compound  symmetry  case  theory  remark  result  experiment
Ti3Hf3N8  Imm2  -  LDA  -  conduction-band effective mass 0.39 m0  -
trigonal InGa3Se3S  P3m1  at 6 GPa  r2SCAN+D3(BJ)  -  V/N 21.9 Å^3/atom  -
orthorhombic LAO  Imma  -  SevenNet-l3i5 (machine-learned potential)  -  enthalpy of formation -3.31 eV/atom  La2Al2O6 (R-3c): formation enthalpy = -3588 kJ/mol (298 K)
HfNb3Se8  Cmmm  -  PBEsol  -  enthalpy of formation -0.77 eV/atom  -
CaMgFeH6  F-43m  +1.5% biaxial strain in the (110) plane  PBE  without LO-TO splitting  highest Γ-point phonon frequency 1804 cm^-1  -
orthorhombic Fe3Ir4In  Pmmm  -  PBEsol  -  enthalpy of formation 0.13 eV/atom  -
GeBiSbSe4  -  atomically thin sheet  r2SCAN  -  EA 4.73 eV  -
cubic Ta4Co7Ge6  Im-3m  -  MACE-MPA-0 (machine-learned potential)  -  arithmetic mean of the Voigt and Reuss shear moduli 101.2 GPa; Young's modulus (Voigt–Reuss–Hill average) 259.7 GPa; elastic constant C11 318.1 GPa; elastic constant C12 140.7 GPa; elastic constant C44 110.5 GPa  -
monoclinic HgMnS2  Cm  -  PBE  doubtful  reciprocal of the direction-averaged inverse hole effective mass 1.227 m0  -
monoclinic TiFe3B4  Pm  -  PBE  -  V/N 8.7 Å^3/atom  -
rhombohedral BST50  R3m  +1% biaxial strain in the (0001) plane  PBEsol  -  reciprocal of the direction-averaged inverse hole effective mass 1.225 m0; E(ε) − E(0) 2.378 meV/atom; mean biaxial stress (tension positive) 3.335 GPa  -
AgCuAl2  Pmm2  -  PET-MAD-S 1.6 (machine-learned potential)  -  enthalpy of formation -0.05 eV/atom  -
orthorhombic W5Mo  Cmmm  -3% uniaxial strain along [100]  PBE  -  E(ε) − E(0) 18.64 meV/atom; stress along the uniaxial loading direction (positive for tension) -12.60 GPa  -
tetragonal NbVZn6  P4/mmm  -1.5% biaxial strain in the (001) plane  PBE  -  D(E) averaged from about 0.2 eV below to about 0.2 eV above E_F 0.434 states/eV per atom; E(ε) − E(0) 4.226 meV/atom; mean biaxial stress (tension positive) -3.002 GPa  -
orthorhombic nickel chromate  Cmcm  +1.6% biaxial strain in the (001) plane  PBE  doubtful  E(ε) − E(0) 3.525 meV/atom; mean biaxial stress (tension positive) 2.963 GPa  -
rhombohedral PbHgSSe  R3m  -  PBEsol  -  enthalpy of formation -0.20 eV/atom  -
LiNbO3-type InFeO3  -  +2% biaxial strain in the (11-20) plane, other dimensions held  r2SCAN  not the ground state  net spin moment 1.00 μB per atom  -
tetragonal Pb2GaNbO6  P4/mmm  on the lattice of Pb2InNbO6  PBE0@PBE  -  computed band gap 3.74 eV  -
anatase TiO2  I41/amd  -  PBE  -  reciprocal of the direction-averaged inverse hole effective mass 1.466 m0  hole mass = 0.8 m_e (anatase, 298 K)
rhombohedral Ti2NbTa2C5  R3m  -3% uniaxial strain along [1-100]  PBEsol  -  average Poisson strain 0.723 %  -
orthorhombic CdMg3Sn2O8  Imm2  +2.25% shear strain between [010] and [100]  PBE  -  computed minimum direct band gap 2.005 eV  -
monoclinic Sn3GeSi2N8  Pm  -0.75% biaxial strain in the (100) plane  PET-OMAD-S+D3(BJ) (machine-learned potential)  -  V/N 13.0 Å^3/atom  -
molybdenum disulphide  -  atomically thin sheet  MS2  -  ionization potential (IP) 6.12 eV  -
rhombohedral PtAu2CdZn4  R-3m  -  r2SCAN+rVV10  -  D(E) averaged from about 0.2 eV below to about 0.2 eV above E_F 0.252 states/eV per atom  -
InAlO3  R3c  -  r2SCAN  doubtful: it includes the strain energy of another functional's geometry  enthalpy of formation -2.56 eV/atom  -
chromium tribromide  -  atomically thin sheet  HSEsol  -  EA 4.30 eV  -
rhombohedral AuCu3O2  R-3m  -  MACE-MPA-0 (machine-learned potential)  -  enthalpy of formation -0.38 eV/atom  -
trigonal CSi3  P3m1  +1.8% shear strain between [0001] and [1-100]  Tersoff (force field)  -  E(ε) − E(0) 0.989 meV/atom; shearing stress 1.226 GPa  -
cubic lithium iodide  Fm-3m  at 4 GPa  PBE  -  ⟨ε_∞⟩ 4.557; isotropically averaged refractive index n(λ → ∞) 2.135; n_e − n_o 0.000  LiI (Fm-3m) at ambient pressure: electronic permittivity = 3.8, refractive index = 1.96 (298 K, Eu-activated)
rhombohedral HfZr3WC5  R3m  -1.5% uniaxial strain along [11-20]  PBEsol  -  V/N 11.9 Å^3/atom  -
rhombohedral ordered RuGe0.25Si0.75  R3  -1.5% uniaxial strain along [0001]  HSE06@PBE  doubtful: the step to a band edge, which was taken from another method's bands, may not hold here  computed minimum direct band gap 0.363 eV  -
tetragonal In4GaAs2Sb3  I-4m2  -  SevenNet-0 (machine-learned potential)  -  enthalpy of formation -0.15 eV/atom  -